Calculated properties

Task: estimate the LAK + Landauer transport result for the asymmetric 33.6° grain boundary (-2 -13 5)/(-3 -3 2) (Σ33) in fcc Cu (remark: the same calculation in r2SCAN missed its lab check).
Answer: ASR (area-specific resistance) 0.212 fΩ m², mean electron reflection probability for incidence from the (-2 -13 5) grain 20.3 %, mean electron reflection probability for incidence from the (-3 -3 2) grain 18.3 % and ballistic Landauer conductance per unit area 0.9104 ×10¹⁵ S/m²

Task: estimate the LAK + Landauer transport result for the N-terminated rock-salt TaN(111) / C11b MoSi2(110) junction (listed from the bottom up, matched at 7:3 surface cells, strained by up to 2.6%, each crystal's close-packed rows turned from the last one's by 19°) (remark: the same calculation in r2SCAN missed its lab check on sharp joins of pure metals; an idealized interface; sensitive to the cell, as the crystal has few channels).
Answer: ASR (area-specific resistance) 27.7 fΩ m², average reflection probability for electrons incident from the lower TaN 98.2 %, mean interface reflection probability for electrons from the upper MoSi₂ 71.2 % and ballistic Landauer conductance per unit area 0.03053 ×10¹⁵ S/m²

Task: estimate the PBEsol + Landauer transport result for the (10-18)[1-210] symmetric tilt grain boundary in hcp Ru (remark: the same calculation in r2SCAN missed its lab check).
Answer: ASR (area-specific resistance) 0.691 fΩ m², mean electron reflectivity 54.2 % and ballistic Landauer conductance per unit area 0.7836 ×10¹⁵ S/m²

Q: What does r²SCAN + Landauer transport give for the Σ11 (441)/(-2-25)[1-10] asymmetric tilt grain boundary in CsCl-type NiAl (remark: this method missed its lab check on pure metals' clean boundaries)?
A: The ASR (area-specific resistance) is 0.738 fΩ m², the mean electron reflection probability for incidence from the (441) grain is 43.6 %, the mean electron reflection probability for incidence from the (-2-25) grain is 43.1 % and the ballistic Landauer conductance per unit area is 0.5868 ×10¹⁵ S/m².

Q: What does LAK + Landauer transport give for the body-centred cubic Mo(110) / melt-quenched TiN / body-centred cubic Mo(110) structure with a TiN thickness near 15 Å (the lowest in energy of 3 small samples, listed from the bottom up, close-packed rows parallel) (remark: the same calculation in r2SCAN missed its lab check on sharp joins of pure metals; a learned potential made the glass)?
A: The ASR (area-specific resistance) is 5.41 fΩ m², the mean electron reflectivity is 85.8 % and the ballistic Landauer conductance per unit area is 0.1586 ×10¹⁵ S/m².

Q: What does LAK + Landauer transport give for the Σ25 (710)[001] symmetric tilt grain boundary in bcc W (remark: the same calculation in r2SCAN missed its lab check)?
A: The ASR (area-specific resistance) is 0.785 fΩ m², the mean electron reflectivity is 38.0 % and the ballistic Landauer conductance per unit area is 0.4834 ×10¹⁵ S/m².

Task: estimate the r²SCAN + Landauer transport result for the hcp Ru(0001) / 7.2 O atoms per nm² / CsCl-type RuAl(110) junction (listed from the bottom up, matched at 15:8 surface cells, strained by up to 2%, close-packed rows parallel) (remark: this method missed its lab check on sharp joins of pure metals; an idealized interface; a lower structure may exist).
Answer: ASR (area-specific resistance) 1.82 fΩ m², average probability that an electron coming from the lower Ru is reflected 75.8 %, mean interface reflection probability for electrons from the upper RuAl 70.3 % and ballistic Landauer conductance per unit area 0.4020 ×10¹⁵ S/m²

Q: What does r²SCAN + Landauer transport give for the Σ37 (743)[-111] symmetric tilt grain boundary in CsCl-type IrAl (remark: this method missed its lab check on pure metals' clean boundaries; may depend on the cell's size; may not be converged)?
A: The ASR (area-specific resistance) is 7.02 fΩ m², the mean electron reflectivity is 68.6 % and the ballistic Landauer conductance per unit area is 0.09776 ×10¹⁵ S/m².

Q: What does r²SCAN + Landauer transport give for the Σ83 (119)[1-10] symmetric tilt grain boundary in fcc Au (remark: this method missed its lab check; may include another fault beside the boundary; a lower structure may exist; may depend on the cell's size)?
A: The ASR (area-specific resistance) is 0.144 fΩ m², the mean electron reflectivity is 11.2 % and the ballistic Landauer conductance per unit area is 0.7767 ×10¹⁵ S/m².

Q: What does LAK + Landauer transport give for the bcc Mo(110) / B20 RhSi(001) junction (listed from the bottom up, matched at 6:2 surface cells, strained by up to 2.5%, each crystal's close-packed rows turned from the last one's by 13°) (remark: the same calculation in r2SCAN missed its lab check on sharp joins of pure metals; an idealized interface; sensitive to the cell, as the crystal has few channels)?
A: The ASR (area-specific resistance) is 18.4 fΩ m², the average probability that an electron coming from the lower Mo is reflected is 96.3 %, the mean interface reflection probability for electrons from the upper RhSi is 56.3 % and the ballistic Landauer conductance per unit area is 0.04145 ×10¹⁵ S/m².

Task: estimate the LAK + Landauer transport result for the Σ3 (11 11 -4)/(1 1 16)[1-10] asymmetric tilt grain boundary in bcc Mo (remark: the same calculation in r2SCAN missed its lab check).
Answer: ASR (area-specific resistance) 0.955 fΩ m², mean electron reflection probability for incidence from the (11 11 -4) grain 51.5 %, mean electron reflection probability for incidence from the (1 1 16) grain 53.8 % and ballistic Landauer conductance per unit area 0.5521 ×10¹⁵ S/m²

Q: What does LAK + Landauer transport give for the asymmetric 61.9° grain boundary (1 -5 5)/(-7 -1 1) (Σ17) in fluorite NiSi2 (remark: the same calculation in r2SCAN missed its lab check on pure metals' clean boundaries)?
A: The ASR (area-specific resistance) is 4.23 fΩ m², the mean electron reflection probability for incidence from the (1 -5 5) grain is 69.3 %, the mean electron reflection probability for incidence from the (-7 -1 1) grain is 67.8 % and the ballistic Landauer conductance per unit area is 0.1619 ×10¹⁵ S/m².

Task: estimate the r²SCAN + Landauer transport result for the Σ51 (551)[1-10] symmetric tilt grain boundary in fcc Ir (remark: this method missed its lab check).
Answer: ASR (area-specific resistance) 0.590 fΩ m², mean electron reflectivity 54.1 % and ballistic Landauer conductance per unit area 0.9183 ×10¹⁵ S/m²

Task: estimate the r²SCAN + Landauer transport result for the asymmetric 71° grain boundary (0 -1 1)/(2 -3 1) in δ-Ni2Si (remark: this method missed its lab check on pure metals' clean boundaries).
Answer: ASR (area-specific resistance) 1.25 fΩ m², mean electron reflection probability for incidence from the (0 -1 1) grain 43.6 %, mean electron reflection probability for incidence from the (2 -3 1) grain 46.0 % and ballistic Landauer conductance per unit area 0.3573 ×10¹⁵ S/m²

Task: estimate the PBEsol + Landauer transport result for the asymmetric Σ27 35.4° (1 -4 1)/(-11 -4 5) GB in CsCl-type RuAl with Ru on Al sites (lowest arrangement found, 1.77 antisite atoms per nm²) (remark: the same calculation in r2SCAN missed its lab check on pure metals' clean boundaries; without spin, though a magnetic state lies lower).
Answer: ASR (area-specific resistance) 1.76 fΩ m², mean electron reflection probability for incidence from the (1 -4 1) grain 69.7 %, mean electron reflection probability for incidence from the (-11 -4 5) grain 70.6 % and ballistic Landauer conductance per unit area 0.3992 ×10¹⁵ S/m²

Task: estimate the PBEsol + Landauer transport result for the C11b WSi2(110) / 7.1 N atoms per nm² / C11b WSi2(110) junction (listed from the bottom up, close-packed rows parallel) (remark: the same calculation in r2SCAN missed its lab check on sharp joins of pure metals; an idealized interface; sensitive to the cell, as the crystal has few channels; a lower structure may exist).
Answer: ASR (area-specific resistance) 11.8 fΩ m², mean electron reflectivity 61.9 % and ballistic Landauer conductance per unit area 0.05226 ×10¹⁵ S/m²

Task: estimate the r²SCAN + Landauer transport result for the Σ41 (338)[1-10] symmetric tilt grain boundary in bcc Ta (remark: this method missed its lab check; may depend on the cell's size).
Answer: ASR (area-specific resistance) 0.763 fΩ m², mean electron reflectivity 57.0 % and ballistic Landauer conductance per unit area 0.7475 ×10¹⁵ S/m²

Q: What does PBEsol + Landauer transport give for the twin boundary in NiSi (MnP-type, twin plane (103)) (remark: the same calculation in r2SCAN missed its lab check on pure metals' clean boundaries; a lower structure may exist)?
A: The ASR (area-specific resistance) is 2.11 fΩ m², the mean electron reflectivity is 54.5 % and the ballistic Landauer conductance per unit area is 0.2583 ×10¹⁵ S/m².

Q: What does r²SCAN + Landauer transport give for the C54 TiSi2(001) / 7.7 Cl atoms per nm² / bcc Mo(110) junction (listed from the bottom up, matched at 4:11 surface cells, strained by up to 2%, each crystal's close-packed rows turned from the last one's by 13°, with a the shortest axis and c the longest) (remark: this method missed its lab check on sharp joins of pure metals; an idealized interface; a lower structure may exist)?
A: The ASR (area-specific resistance) is 3.42 fΩ m², the average reflection probability for electrons incident from the lower TiSi₂ is 60.8 %, the mean electron reflection probability for incidence from the upper Mo is 81.9 % and the ballistic Landauer conductance per unit area is 0.2087 ×10¹⁵ S/m².

Task: estimate the PBEsol + Landauer transport result for the [010]-tilt symmetric (105) grain boundary in MoSi₂ (C11b structure) (remark: the same calculation in r2SCAN missed its lab check on pure metals' clean boundaries; sensitive to the cell, as the crystal has few channels).
Answer: ASR (area-specific resistance) 10.0 fΩ m², mean electron reflectivity 60.8 % and ballistic Landauer conductance per unit area 0.06058 ×10¹⁵ S/m²

Q: What does PBEsol + Landauer transport give for the asymmetric (1 -2 0)/(-1 -4 2) GB (θ = 67°) in RhSi with the MnP structure (remark: the same calculation in r2SCAN missed its lab check on pure metals' clean boundaries)?
A: The ASR (area-specific resistance) is 4.68 fΩ m², the mean electron reflection probability for incidence from the (1 -2 0) grain is 62.3 %, the mean electron reflection probability for incidence from the (-1 -4 2) grain is 63.4 % and the ballistic Landauer conductance per unit area is 0.1344 ×10¹⁵ S/m².

Task: estimate the LAK + Landauer transport result for the Σ27 (115)[1-10] symmetric tilt grain boundary in L12 Al3Sc (remark: the same calculation in r2SCAN missed its lab check on pure metals' clean boundaries).
Answer: ASR (area-specific resistance) 1.24 fΩ m², mean electron reflectivity 41.6 % and ballistic Landauer conductance per unit area 0.3366 ×10¹⁵ S/m²

Q: What does LAK + Landauer transport give for the L12 Al3Sc(111) / 4 atomic planes of hcp Ti(0001) / L12 Al3Sc(111) junction (listed from the bottom up, matched at 1:4:1 surface cells, strained by up to 1%, close-packed rows parallel, the two leads aligned) (remark: the same calculation in r2SCAN missed its lab check on sharp joins of pure metals; an idealized interface)?
A: The ASR (area-specific resistance) is 7.56 fΩ m², the mean electron reflectivity is 80.4 % and the ballistic Landauer conductance per unit area is 0.1064 ×10¹⁵ S/m².

Q: What does r²SCAN + Landauer transport give for the Σ21 (541)[-111] symmetric tilt grain boundary in bcc Nb (remark: this method missed its lab check)?
A: The ASR (area-specific resistance) is 0.522 fΩ m², the mean electron reflectivity is 49.4 % and the ballistic Landauer conductance per unit area is 0.9466 ×10¹⁵ S/m².